In3Pt4MgBa2 (#115); r2SCAN; mean Bader charge (Ba): 1.32 e; mean Bader charge (Mg): 1.49 e; mean Bader charge (Pt): -1.41 e; mean Bader charge (In): 0.50 e
Np3YRb4S8 (#166); r²SCAN+rVV10; mean Bader charge (Rb): 0.80 e; mean Bader charge (Y): 2.03 e; mean Bader charge (Np): 1.88 e; mean Bader charge (S): -1.36 e
Al12Cu7La2 (#147); r2SCAN; mean Bader charge (La): 1.40 e; mean Bader charge (Cu): -2.41 e; mean Bader charge (Al): 1.17 e
Ti6C2O (#136); r2SCAN; mean Bader charge (Ti): 1.06 e; mean Bader charge (C): -2.42 e; mean Bader charge (O): -1.54 e
LaPdAg (Pmma); r2SCAN; mean Bader charge (La): 1.54 e; mean Bader charge (Pd): -0.97 e; mean Bader charge (Ag): -0.57 e
K2BaPu2O7 (I4/mmm); r²SCAN+U; mean Bader charge (K): 0.86 e; mean Bader charge (Ba): 1.59 e; mean Bader charge (Pu): 2.57 e; mean Bader charge (O): -1.21 e
Cr2Cs3I9 (#194); r²SCAN+U+rVV10; mean Bader charge (Cs): 0.83 e; mean Bader charge (Cr): 1.25 e; mean Bader charge (I): -0.56 e
Ni2Tl2TeO6 (#12); r²SCAN+U; mean Bader charge (Tl): 0.76 e; mean Bader charge (Ni): 1.31 e; mean Bader charge (Te): 3.31 e; mean Bader charge (O): -1.24 e
AgPdMg2 (#225); r2SCAN; mean Bader charge (Mg): 1.57 e; mean Bader charge (Pd): -1.82 e; mean Bader charge (Ag): -1.32 e
ZnFe3Nb2 (#166); r2SCAN; mean Bader charge (Nb): 0.78 e; mean Bader charge (Fe): -0.39 e; mean Bader charge (Zn): -0.40 e
Li3N2H16B3 (#4); r2SCAN; mean Bader charge (Li): 0.90 e; mean Bader charge (B): 1.78 e; mean Bader charge (N): -0.82 e; mean Bader charge (H): -0.40 e
K3NiF6 (I4/m); r²SCAN+U; mean Bader charge (K): 0.90 e; mean Bader charge (Ni): 1.74 e; mean Bader charge (F): -0.74 e
YScBrCl2 (C2/m); r²SCAN+rVV10; mean Bader charge (Y): 1.62 e; mean Bader charge (Sc): 0.69 e; mean Bader charge (Br): -0.75 e; mean Bader charge (Cl): -0.78 e
SrV2(PO4)2·2H2O (#12); r²SCAN+U; mean Bader charge (Sr): 1.71 e; mean Bader charge (V): 1.57 e; mean Bader charge (H): 0.65 e; mean Bader charge (P): 3.87 e; mean Bader charge (O): -1.52 e
Ni2TbB2C (#139); r2SCAN; mean Bader charge (Tb): 1.75 e; mean Bader charge (Ni): -0.13 e; mean Bader charge (B): 0.48 e; mean Bader charge (C): -2.46 e
Pa3Ca5N8 (#166); r2SCAN; mean Bader charge (Ca): 1.44 e; mean Bader charge (Pa): 2.41 e; mean Bader charge (N): -1.80 e
BiAl5Ca5 (#187); r2SCAN; mean Bader charge (Ca): 1.29 e; mean Bader charge (Al): -0.88 e; mean Bader charge (Bi): -2.06 e
ZrV5Mo6 (Immm); r2SCAN; mean Bader charge (Zr): 0.98 e; mean Bader charge (V): 0.63 e; mean Bader charge (Mo): -0.69 e
Bi2SbAs (#166); r²SCAN+rVV10; mean Bader charge (Bi): 0.50 e; mean Bader charge (Sb): -0.37 e; mean Bader charge (As): -0.63 e
AlZr4As (#124); r2SCAN; mean Bader charge (Zr): 0.71 e; mean Bader charge (Al): -1.32 e; mean Bader charge (As): -1.54 e
HfPd2F8 (#12); r2SCAN; mean Bader charge (Pd): 1.37 e; mean Bader charge (Hf): 2.92 e; mean Bader charge (F): -0.71 e
MnNiZn2 (I4/mmm); r2SCAN; mean Bader charge (Mn): 0.55 e; mean Bader charge (Ni): -0.43 e; mean Bader charge (Zn): -0.06 e
Al2Pt9Ti (#123); r2SCAN; mean Bader charge (Ti): 1.70 e; mean Bader charge (Pt): -0.66 e; mean Bader charge (Al): 2.14 e
Ag3MnP2O8 (#2); r²SCAN+U; mean Bader charge (Ag): 0.67 e; mean Bader charge (Mn): 1.96 e; mean Bader charge (P): 3.87 e; mean Bader charge (O): -1.46 e